We ran r2SCAN on the Cu3Sb2Te3 (401) surface [#59] and found that its work function is 4.87 eV.
When the Ru2ZrGa (101) surface [#123] is calculated with r2SCAN, the work function is 4.21 eV.
We ran PBEsol on the Ti2GaAl4Ge (112) surface [#12] and found that its work function is 4.24 eV.
When the (0001) surface of Hf5Ta2C6O2 [R-3m] is calculated with r2SCAN, the work function is 5.09 eV.
We ran r2SCAN on the UTaN3 (001) surface [#62] and found that its work function is 3.94 eV.
We ran r2SCAN on the PaCo2Ga (100) surface [#225] and found that its work function is 3.98 eV.
When the WRe2Fe2CoP3 (120) surface [#62] is calculated with r2SCAN, the work function is 4.68 eV.
When the PdRhTe2 (01-11) surface [#164] is calculated with r2SCAN, the work function is 4.76 eV.
We ran PBEsol on the Ta6CN2 (2-1-11) surface [#162] and found that its work function is 4.63 eV.
When the TaPd3 (001) surface [#59] is calculated with r2SCAN, the work function is 4.77 eV.
We ran r2SCAN on the BaCoGa6 (102) surface [#123] and found that its work function is 3.92 eV.
When the W4Ni2Rh3Ir7 (112) surface [#115] (non-spin-polarized) is calculated with r2SCAN, the work function is 4.79 eV.
When the ScNi (211) surface [#221] (non-spin-polarized) is calculated with r2SCAN, the work function is 3.30 eV.
We ran r2SCAN on the SrPt3Al2 (20-21) surface [#191] and found that its work function is 3.72 eV.
When the A15 Mo3Ir (210) surface is calculated with r2SCAN, the work function is 4.47 eV.
When the SrIrZn (001) surface [#63] is calculated with r2SCAN, the work function is 3.20 eV.
We ran r2SCAN on the Hf5Pd3 (104) surface [#123] and found that its work function is 4.01 eV.
We ran r2SCAN on the Ti2W (20-21) surface [#164] and found that its work function is 3.51 eV.
When the PdAlO2 (01-12) surface [#166] is calculated with r2SCAN, the work function is 4.99 eV.
We ran r2SCAN on the Hf12N13 (212) surface [#2] and found that its work function is 2.08 eV.
When the Co4Ni4PtAl (111) surface [#65] is calculated with r2SCAN, the work function is 4.40 eV.
When the Ba9Pd6O2 (0001) surface [#148] is calculated with r2SCAN, the work function is 2.03 eV.
We ran r2SCAN on the (100) surface of Mn3Os2Si [Immm] and found that its work function is 4.65 eV.
We ran r2SCAN on the Nb3Rh2B4 (141) surface [#71] and found that its work function is 4.53 eV.
When the Sc5As2S (011) surface [#62] is calculated with r2SCAN, the work function is 3.35 eV.
When the (100) surface of TiFe2Co2Ni [P4/nmm] is calculated with r2SCAN, the work function is 4.51 eV.
When the Ti4CoBe3 (01-18) surface [#166] is calculated with r2SCAN, the work function is 4.06 eV.
When the V3Co2B4 (010) surface [#71] is calculated with r2SCAN, the work function is 4.30 eV.
When the (100) surface of LaMgCo4 [F-43m] is calculated with r2SCAN, the work function is 3.54 eV.
When the CrSi2-type WAl2 (0001) surface is calculated with r2SCAN, the work function is 4.42 eV.
When the (010) surface of SrNiIn4 [Cmcm] (no spin) is calculated with r2SCAN, the work function is 3.98 eV.
When the Hf2TaW3 (10-17) surface [#166] is calculated with r2SCAN, the work function is 3.64 eV.